First-principles data

When the Si(Hf)–Nb(Hf) pair in monoclinic HfO₂ (total magnetization (μB): 1 for q = 0, 2 for q = -1, metastable minimum for q = 0) is calculated with DD-r²SCAN (remark: such values missed their lab check), the spectral width of the emission at T = 0 K (e⁻ capture, initial q = 0) is 0.55 eV.
When Ga on Si's site next to Se on Si's site in diamond cubic Si (space group Fd-3m) (net spin 0 μB at charge +1 and 1 μB at charge 0) is calculated with HISS (remark: such values missed their lab check), the spectral width of the emission at T = 0 K (e⁻ capture, initial q = +1) is 0.06 eV and the emission FWHM at 0 K for hole capture in charge state 0 is 0.08 eV.
When a Sn(La) center in hexagonal La₂O₃ (total magnetization (μB): 0 for q = -1, 1 for q = -2, metastable minimum for q = -1) is calculated with DD-r²SCAN (remark: one charge is never the lowest (negative U); one vibration describes it poorly; the host also self-traps holes; such values missed their lab check), the emission FWHM at 0 K for hole capture in charge state -2 is 0.39 eV.
When the Hᵢ–Ga(Al) pair in α-Al₂O₃ (spin-polarized, total moment 1 μB at charge state 0 and 0 μB at charge state -1) is calculated with DD-r²SCAN (remark: one charge is never the lowest (negative U); such values missed their lab check), the spectral width of the emission at T = 0 K (e⁻ capture, initial q = 0) is 0.83 eV and the emission FWHM at 0 K for hole capture in charge state -1 is 0.80 eV.